crystal; symmetry; system; method; remark; result; expt.
rhombohedral Mg₂Al₃InSe₈; R3̄m; -; r2SCAN+D3(BJ); -; "mean electronic relative permittivity 6.330; long-wavelength refractive index (mean over directions) 2.516"; -
cubic ScPdAs; F4̄3m; -; DFT-PBEsol; doubtful; "mean electronic relative permittivity 18.91; long-wavelength refractive index (mean over directions) 4.348"; -
monoclinic La₂Al₂Se₃S; Pm; -; DFT-r2SCAN; -; "mean electronic relative permittivity 11.48; long-wavelength refractive index (mean over directions) 3.388"; -
tetragonal MgCdZn₂Te₄; P4̄2m; -; DFT-PBEsol; doubtful; "mean electronic relative permittivity 8.045; mean lattice thermal conductivity at 300 K 6.274 W/(m K); lattice thermal conductivity across the c axis at 300 K 6.391 W/(m K); lattice thermal conductivity along the c axis at 300 K 6.042 W/(m K); mean lattice thermal conductivity at 300 K with a single isotope of each element 6.434 W/(m K); long-wavelength refractive index (mean over directions) 2.836"; -
trigonal BeCd₂Te₃; P3m1; -1.2% biaxial strain in the (0001) plane; DFT-PBEsol; doubtful; "mean electronic relative permittivity 8.532; long-wavelength refractive index (mean over directions) 2.921"; -
tetragonal CuGaSe₂ (CGSe); I4̄2m; -; DFT-r2SCAN; -; "mean electronic relative permittivity 6.986; long-wavelength refractive index (mean over directions) 2.643"; CuGaSe2 (I-42d): electronic permittivity = 7.3 (298 K, from refractive index squared), refractive index = 2.97 (single crystal, at 810 nm, at 1.53 eV)
tetragonal Sr₂CdO₃; I4/mmm; at 16 GPa; DFT-PBEsol; -; "mean electronic relative permittivity 4.699; long-wavelength refractive index (mean over directions) 2.168; birefringence (extraordinary less ordinary index) 0.009"; -
tetragonal Li₂TlGaTe₄; I4̄; +2% uniaxial strain along [001]; DFT-PBEsol; doubtful; "mean electronic relative permittivity 9.096; long-wavelength refractive index (mean over directions) 3.016"; -
Ca3Mg3N4; C2; -; DFT-r2SCAN; doubtful; "mean electronic relative permittivity 6.086; long-wavelength refractive index (mean over directions) 2.467"; -
tetragonal Sr₄PbTe₅; I4/m; -; DFT-r2SCAN; -; "mean electronic relative permittivity 6.885; long-wavelength refractive index (mean over directions) 2.624; birefringence (extraordinary less ordinary index) 0.240"; -
tetragonal Ba₂TlO₃Br; P4/nmm; -; GAM; doubtful; "mean electronic relative permittivity 4.958; long-wavelength refractive index (mean over directions) 2.227"; -
monoclinic Pb₃CdS₄; C2/m; -; DFT-PBEsol; doubtful; "mean electronic relative permittivity 14.99; long-wavelength refractive index (mean over directions) 3.871"; -
Ba2Ag5BiSe3S3; Cm; -; r2SCAN+D3(BJ)-ATM; -; "mean electronic relative permittivity 8.184; long-wavelength refractive index (mean over directions) 2.861"; -
monoclinic Y₂AlInO₆; Cm; -; r2SCAN+D3(BJ)-ATM; -; "mean electronic relative permittivity 3.791; long-wavelength refractive index (mean over directions) 1.947"; -
trigonal LaScCu₂O₄; P3̄m1; on the lattice of YScCu2O4; EV93; -; "mean electronic relative permittivity 5.609; long-wavelength refractive index (mean over directions) 2.368; birefringence (extraordinary less ordinary index) -0.126"; -
hexagonal LiCaScF₆; P6̄; -; DFT (LDA); -; "mean electronic relative permittivity 2.640; long-wavelength refractive index (mean over directions) 1.625; birefringence (extraordinary less ordinary index) 0.045"; -
rhombohedral SrCd₂As₂O₈; R3̄; -; r2SCAN+D3(BJ); -; "mean electronic relative permittivity 3.684; long-wavelength refractive index (mean over directions) 1.919; birefringence (extraordinary less ordinary index) 0.002"; -
orthorhombic Mg₂Cd₂ZnSe₅; Imm2; -; DFT-PBEsol; doubtful; "mean electronic relative permittivity 6.270; long-wavelength refractive index (mean over directions) 2.504"; -
trigonal Lu₂O₂Se (lutetium oxyselenide); P3̄m1; -; r2SCAN+D3(BJ); -; "mean electronic relative permittivity 5.253; long-wavelength refractive index (mean over directions) 2.292; birefringence (extraordinary less ordinary index) -0.007"; -
LiGaS2; I-42d; -; r2SCAN+D4; -; "mean electronic relative permittivity 4.589; long-wavelength refractive index (mean over directions) 2.142; birefringence (extraordinary less ordinary index) 0.061"; -
Cs2P2S5O; Imm2; -; DFT-PBEsol; -; "mean electronic relative permittivity 3.428; long-wavelength refractive index (mean over directions) 1.851"; -
hexagonal KAgF₂; P6₃/mmc; -; HLE16; -; "mean electronic relative permittivity 2.026; long-wavelength refractive index (mean over directions) 1.423; birefringence (extraordinary less ordinary index) -0.006"; -
orthorhombic Ga₃AlPAs₃; Pmm2; +1.5% uniaxial strain along [010]; DFT-PBEsol; doubtful; "mean electronic relative permittivity 12.05; long-wavelength refractive index (mean over directions) 3.471"; -
rhombohedral Zn₂Ga₂O₅; R3m; -; DFT-PBEsol; doubtful; "mean electronic relative permittivity 4.599; long-wavelength refractive index (mean over directions) 2.145"; -